First-principles data

Crystal; Case; Method; Remark; Transition level above valence band of amorphous HfO2 (+2/+1) [eV]
near-interfacial V_O in an amorphous HfO2/SiO2 bilayer, both layers amorphous; a-SiO2 side of interface 1, d = 0.8 Å; HISS; "one site in one model; a metastable level in HSE06; a nearby site is lower; a lower state of another sort isn't counted; the same calculation in HSE06 missed its lab check"; 2.98